Simulation summary

Within RPBE//rev-vdW-DF2, Ni(iPr-amd)2 adsorbed on Ni/Si-terminated NiSi(111) precovered with 3.9 I per nm² (1.54 nm² cell, iPr-amd: N,N'-diisopropylacetamidinate) (remark: the same calculation in rev-vdW-DF2 missed its lab check on clean surfaces) is found to have an adsorption energy E_ads (negative = bound) of 0.53 eV.
Interstitial silver (Ag_i) in trigonal divanadium nitride [P-31m, #162] was studied in optB86b-vdW on r2SCAN geometries (remark: not checked against measurements), where its solution energy of Ag relative to bulk Ag equals 6.69 eV.
gaseous HfCl3(acac) (name: (acetylacetonato)trichlorohafnium) was studied in G0W0@ωB97X-D3(BJ)//ωB97X-D3(BJ) (remark: not checked against measurements), where its EB of occupied level 7 (numbered from the HOMO, degenerate levels grouped) equals 12.3 eV, its EB of occupied level 8 (numbered from the HOMO, degenerate levels grouped) equals 12.4 eV, its EB of occupied level 9 (numbered from the HOMO, degenerate levels grouped) equals 12.7 eV, its EB of occupied level 10 (numbered from the HOMO, degenerate levels grouped) equals 13.0 eV, its EB of occupied level 11 (numbered from the HOMO, degenerate levels grouped) equals 13.7 eV and its EB of occupied level 12 (numbered from the HOMO, degenerate levels grouped) equals 14.2 eV.
Within harmonic transition-state theory on optB88-vdW//rev-vdW-DF2, CH3N* → CH2N* + H* on θ-CuAl2(101) (Al/Cu-terminated) (remark: the same calculation in rev-vdW-DF2 missed its lab check on barriers) is found to have a base-10 logarithm of the forward reaction rate constant in s⁻¹ at 200 °C of -0.6, a base-10 logarithm of the forward reaction rate constant in s⁻¹ at 300 °C of 1.8, a base-10 logarithm of the forward reaction rate constant in s⁻¹ at 400 °C of 3.4 and a common logarithm of the rate constant of the back reaction in s⁻¹ per site, at 300 °C and unit coverages of 6.0.
Interstitial boron (B_i) in rock-salt lead sulfide was studied in HSE06 (remark: a lower state may be missing; spin-orbit coupling matters here, and is left out; this method missed its lab check), where its (+3/+1) transition level above the valence band equals 0.78 eV and its (+3/+1) transition level below the conduction band equals 0.03 eV.
Within PBE0-D3(BJ)/SMD//B3LYP-D4 with no outer waters and a literature proton hydration energy, the one-electron reduction of aqueous [Cu(C5H7O2)2(H2O)2] to [Cu(C5H7O2)2]⁻ and 2 H2O (ligand, in any protonation state: acetylacetonate) (remark: the same calculation in ωB97M-V/SMD missed its lab check; the method's mean absolute error on like measurements is 0.38 V) is found to have a standard reduction potential vs. SHE of -0.46 V.
Within HSE06 on r2SCAN geometries, anatase TiO2 (I41/amd) with Zr/(Zr+Ti) = 6.25% (1.8×10²¹ cm⁻³) (periodic dopants in the neutral charge state, lattice vectors of the r2SCAN-relaxed undoped host, spin-orbit effects omitted) (remark: this method missed its lab check) is found to have a theoretical Δ(EC − EV) on doping for the host-like band edges of 0.058 eV.
the reaction HfHCpN* → HfH(Cp)* + N* on Hf/N-terminated HfN(100) was studied in harmonic transition-state theory on RPBE//rev-vdW-DF2, where its base-10 logarithm of the forward reaction rate constant in s⁻¹ at 200 °C equals -14.7, its base-10 logarithm of the forward reaction rate constant in s⁻¹ at 300 °C equals -9.9, its base-10 logarithm of the forward reaction rate constant in s⁻¹ at 400 °C equals -6.6 and its common logarithm of the rate constant of the back reaction in s⁻¹ per site, at 300 °C and unit coverages equals 12.0.